HSE06 gives a (110) slab of Ag4CuZn5 [#123] (8.3 Å film) a work function of 4.39 eV.
HSE06 gives Ir3CoSi2 [#26] a computed bandgap of 0.00 eV.
PBEsol predicts that the (100) surface of SmOBr [P4/nmm] (7.8 Å film) has a near-Fermi-level density of states (DOS, window half-width ≈ 0.2 eV) of 2.209 states/eV per atom, a spin polarization near the Fermi level of 100 % and a maximum spin magnetic moment on a single atom of 4.988 μB.
BEEF-vdW predicts that ScCuOS [#166] has an orientationally averaged effective hole mass (harmonic average) of 0.932 m₀.
r²SCAN+D3(BJ) gives Cl substituting for S (next to 3 Ta) in TaSn2S2Se4 [P3m1] (1 in 8) an energy of substitution of -0.75 eV.
TASK gives V2RhGa [#139] a near-Fermi-level density of states (DOS, window half-width ≈ 0.4 eV) of 0.603 states/eV per atom.
HSE06 gives a (0001) slab of Ta3Mo4 [#166] (6.5 Å film) a computed bandgap of 0.00 eV.
r²SCAN+D3(BJ)-ATM gives a substitutional Cd impurity at the Zn site (CdZn) (site 2 of 2) in Sr2AuZn3 [#69] (1 in 18) an energy of substitution of 0.00 eV.
HSE06 gives a (001) slab of MgSnSi2O6 [#15] (10.3 Å film) a computed minimum direct energy gap of 3.958 eV.
HSE06 predicts that a neutral Cd vacancy (site 2 of 2) in Cd4ZnTe5 [I-4m2] (30-atom cell) (remark: doubtful: the moment doesn't fit the electron count, so bands are partly filled on this k-mesh) has a computed maximum gap around the Fermi energy of 1.335 eV, a computed ε(lowest unoccupied) − ε(highest occupied) of 0.000 eV, a M_tot per cell of 1.251 μB and a maximum spin magnetic moment on a single atom of 0.209 μB. Experiment gives Cd0.8Zn0.2Te (alloy, F-43m) an optical gap of 1.57 eV (300 K, transmission cut-on energy, optical transmission).
PBEsol predicts that a neutral Pd vacancy (next to 3 Ca, 5 Pd and 3 Sb) in Ca2Pd9Sb4 [P-3m1] (45-atom cell) has a near-Fermi-level density of states (DOS, window half-width ≈ 0.4 eV) of 0.480 states/eV per atom.
PBEsol predicts that Ga6PSb3As2 [#5] has a compression modulus of 60 GPa.
HSE06 predicts that Cl substituting for Se in AgAlSSe [I212121] (1 in 8) has a computed maximum gap around the Fermi energy of 2.217 eV and a computed ε(lowest unoccupied) − ε(highest occupied) of 0.000 eV.
LDA predicts that In substituting for Mn in a sheet of HMnCl3 (1 in 6) (remark: not the ground state; doubtful) has an E_vac − E_CBM of 5.36 eV.
r2SCAN predicts that a substitutional Ge impurity at the Al site (GeAl) in CuAlCl4 [#82] (1 in 5) has a M_tot per cell of 1 μB and a maximum spin magnetic moment on a single atom of 0.154 μB.
HSE06+D3(BJ) predicts that a 2D sheet of ordered Hf0.25Zr0.75S2 [#10] (2 layers) has a VBM depth below vacuum of 7.06 eV.
PET-OMAD-S (machine-learned potential) gives a neutral Nb vacancy in HfNbAu [P4/nmm] (24-atom cell, from the pure elements) a defect formation enthalpy ΔHf of 2.65 eV.
PBEsol gives a substitutional Fe impurity at the Co site (FeCo) in ScCoSn4 [#69] (1 in 4) a near-Fermi-level density of states (DOS, window half-width ≈ 0.4 eV) of 0.568 states/eV per atom, a spin polarization near the Fermi level of -1.94 %, a M_tot per cell of 0.267 μB and a maximum spin magnetic moment on a single atom of 0.442 μB.
HSE06+D3(BJ) predicts that a 2D sheet of ordered SnS1.6Se0.4 [#12] (1 layer) (remark: doubtful) has a CBM effective mass of 0.41 m₀.
TASK gives the (001) surface of MgNb2S4 [Pnnm] (6.7 Å film) an E_vac − E_CBM of 3.53 eV.
LDA gives HgZn2S2Se [#156] (remark: doubtful: it includes the strain energy of another functional's geometry) an E_form of -0.56 eV per atom.
SOGGA gives a (100) slab of YTiIr2Al [#119] (6.0 Å film) a work function of 3.85 eV.
r²SCAN+D3(BJ)-ATM gives the (100) surface of NbRh2Zn [I4/mmm] (8.1 Å film) a work function of 4.50 eV.
r2SCAN gives a substitutional Sb impurity at the Fe site (SbFe) in Fe2O3 [#167] (1 in 16) (remark: doubtful: the cells may be in different spin or electronic states, so their differences needn't come from the stated change) an energy of substitution of -6.48 eV.
MACE-MPA-0 (machine-learned potential) predicts that a neutral Y vacancy (VY) (site 4 of 4) in Y5Ga3 [#12] (32-atom cell, Y-rich) has a defect formation enthalpy ΔHf of 2.24 eV.
LDA predicts that a (100) slab of RhNiCu2 [#119] (7.3 Å film) (remark: doubtful: it includes the strain energy of another functional's geometry) has a surface formation energy of 2.61 J m⁻².
WC gives neutral interstitial Bi (Bi_i) in CuBiMo2O8 [#1] (36-atom cell) (remark: doubtful) a computed maximum gap around the Fermi energy of 0.640 eV.
LDA predicts that CsRb3Ba4As2Sb2 [I4mm] (remark: doubtful: it includes the strain energy of another functional's geometry) has an E_form of -0.72 eV per atom.
r2SCAN gives BaSrMg2Bi4 [I4mm] a volume of 33.5 Å³ per atom.
SevenNet-l3i5 (machine-learned potential) gives Ni3Pt5Pd6Al2 [#5] an E_form of -0.33 eV per atom.
WC predicts that the (100) surface of BaPdP [I41md] (10.9 Å film) has a work function of 2.45 eV.
r2SCAN predicts that neutral Al on the Cu site (AlCu) in TiCuAl4 [#139] (24-atom cell, from the pure elements) has a defect formation enthalpy ΔHf of -0.71 eV.